DFT results

vdW-DF-cx gives a Cd atom occupying a Sc lattice site (Cd(Sc)) in Li2ScMnS4 [P2/m] (on 1 of 4 sublattice sites) (remark: doubtful: it includes the strain energy of another functional's geometry) an energy of substitution of 4.50 eV.
r2SCAN+SOC gives Sr substituting for W in WP2 [C2/m] (1 in 12) an energy of substitution of 3.06 eV.
PET-OMAD-S (machine-learned potential) gives a La atom occupying a Ti lattice site (La(Ti)) in δ′-dititanium nitride (on 1 of 20 sublattice sites) an energy of substitution of 3.24 eV.
BEEF-vdW gives Ga substituting for Au in Pd2Au [I4/mmm] (1 in 9) (remark: doubtful: it includes the strain energy of another functional's geometry) an energy of substitution of -1.32 eV.
WC gives an Ag atom occupying a Hg lattice site (Ag(Hg)) in SrHgO2 [R-3m] (on 1 of 7 sublattice sites) (remark: doubtful: it includes the strain energy of another functional's geometry) an energy of substitution of 1.43 eV.
DFT-r2SCAN gives an In atom occupying a Sr lattice site (In(Sr)) in BaSr2AlO4F [I4/mcm] (on 1 of 8 sublattice sites) an energy of substitution of 5.17 eV.
rev-vdW-DF2 gives Ag substituting for Zn in wurtzite ZnSe [P63mc] (1 in 18) (remark: doubtful: it includes the strain energy of another functional's geometry) an energy of substitution of 1.94 eV.
r2SCAN+D3(BJ)-ATM gives a P atom occupying an O lattice site (P(O)) (site 1 of 4) in CaGa4O7 [C2/c] (on 1 of 14 sublattice sites) an energy of substitution of 5.78 eV.
DFT-r2SCAN gives a Ru atom occupying a Fe lattice site (Ru(Fe)) in Fe2PtNi [I4/mmm] (on 1 of 16 sublattice sites) an energy of substitution of 0.72 eV.
DFT (LDA) gives a Ni atom occupying a Co lattice site (Ni(Co)) in CuCoGaO4 [Imma] (on 1 of 4 sublattice sites) (remark: not the ground state; doubtful: it includes the strain energy of another functional's geometry) an energy of substitution of 0.56 eV.
r2SCAN+SOC predicts that a Ge atom occupying a Ga lattice site (Ge(Ga)) in ordered Nb2In0.5Ga0.5B [P-6m2] (on 1 of 4 sublattice sites) has an energy of substitution of -0.18 eV.
DFT-PBEsol gives P substituting for O (site 1 of 5) in BaV2O6 [C222] (1 in 18) an energy of substitution of 6.01 eV.
DFT-r2SCAN predicts that a Te atom occupying a Sb lattice site (Te(Sb)) (site 2 of 3) in ordered In0.25Ga0.75As0.25Sb0.75 [Pm] (on 1 of 12 sublattice sites) has an energy of substitution of 0.01 eV.
DFT-r2SCAN gives a Sb atom occupying a Si lattice site (Sb(Si)) (6-fold site) in Zr2Ni12Si7 [P-3] (on 1 of 14 sublattice sites) an energy of substitution of 1.11 eV.
PET-OMat-S+D3(BJ) (machine-learned potential) gives a Cu atom occupying a Cd lattice site (Cu(Cd)) (site 1 of 3) in ordered CdS0.6Se0.4 [C2] (on 1 of 15 sublattice sites) an energy of substitution of 1.34 eV.
DFT-r2SCAN gives a Pb atom occupying an Al lattice site (Pb(Al)) in YSc2Al [P4mm] (on 1 of 8 sublattice sites) an energy of substitution of -0.05 eV.
DFT (LDA) predicts that Au substituting for Ir in CaIrP [P213] (1 in 8) has an energy of substitution of 0.79 eV.
DFT (LDA) gives a Sn atom occupying a Ga lattice site (Sn(Ga)) in Ta4ZnGaC2 [P-6m2] (on 1 of 4 sublattice sites) (remark: doubtful: it includes the strain energy of another functional's geometry) an energy of substitution of 0.61 eV.
DFT-HSE06 predicts that a S atom occupying a Se lattice site (S(Se)) (site 1 of 3) in La8Ge3Se5 [R-3m] (on 1 of 10 sublattice sites) has an energy of substitution of -0.18 eV.
rVV10 predicts that a Si atom occupying a Bi lattice site (Si(Bi)) in GeBi2Te4 [R-3m] (on 1 of 8 sublattice sites) has an energy of substitution of 1.18 eV.
DFT-HSE06 gives a Br atom occupying a Ge lattice site (Br(Ge)) in pyrite-type GeN2 (on 1 of 8 sublattice sites) (remark: doubtful: it includes the strain energy of another functional's geometry) an energy of substitution of 9.37 eV.
BEEF-vdW predicts that a Bi atom occupying a Ti lattice site (Bi(Ti)) (site 1 of 2) in gamma-trititanium pentoxide [C2/c] (on 1 of 12 sublattice sites) (remark: doubtful: it includes the strain energy of another functional's geometry) has an energy of substitution of 5.26 eV.
DFT-r2SCAN predicts that Cu substituting for Mn in Zr2VMnGe2 [P-4m2] (1 in 4) (remark: doubtful) has an energy of substitution of 0.92 eV.
PET-MAD-S 1.6 (machine-learned potential) gives a Zr atom occupying a Ta lattice site (Zr(Ta)) in HfTa2Nb3N6 [P-6m2] (on 1 of 8 sublattice sites) an energy of substitution of -1.27 eV.
r2SCAN+D3(BJ)+SOC gives Te substituting for Se (site 1 of 2) in Sc5SbSe4 [C2/m] (1 in 12) (remark: doubtful: it includes the strain energy of another functional's geometry) an energy of substitution of 1.09 eV.
optB88-vdW predicts that a Cd atom occupying a Ga lattice site (Cd(Ga)) in ordered In0.2Ga0.4Al0.4P [I-4m2] (on 1 of 6 sublattice sites) (remark: doubtful: it includes the strain energy of another functional's geometry) has an energy of substitution of 1.47 eV.
mBEEF gives a Hg atom occupying an Al lattice site (Hg(Al)) (3-fold site) in D011 nickel trialuminide (on 1 of 24 sublattice sites) (remark: doubtful: it includes the strain energy of another functional's geometry) an energy of substitution of 1.10 eV.
mBEEF gives K substituting for Ba in Ba2HfMoO6 [Fm-3m] (1 in 8) (remark: doubtful: it includes the strain energy of another functional's geometry) an energy of substitution of 2.10 eV.
r2SCAN+SOC gives a Ta atom occupying an Y lattice site (Ta(Y)) (14-fold site) in Y5Ir3 [P63/mcm] (on 1 of 20 sublattice sites) (remark: doubtful: it includes the strain energy of another functional's geometry) an energy of substitution of 0.79 eV.
DFT-r2SCAN gives a Li atom occupying a Cu lattice site (Li(Cu)) (next to 8 Cu and 4 Rh) in RhNiCu6 [P4/mmm] (on 1 of 24 sublattice sites) an energy of substitution of -0.28 eV.
DFT-PBEsol gives a Ga atom occupying an Al lattice site (Ga(Al)) (site 2 of 2) in Al2B3As3Sb2 [C2] (on 1 of 10 sublattice sites) (remark: doubtful: it relaxed to a cell whose proportions differ from the given one's by over 8%) an energy of substitution of 0.00 eV.
DFT-r2SCAN predicts that an Al atom occupying a Mg lattice site (Al(Mg)) (site 1 of 3) in Mg3Ga2SnO8 [Cm] (on 1 of 6 sublattice sites) has an energy of substitution of -0.10 eV.